Simulation summary

Ag15In4Zn in P4/mmm
functional: DFT-r2SCAN
In 5p orbital occupancy per atom: 2.6
DOS-weighted average of E − EF over occupied In 5p states: -3.36 eV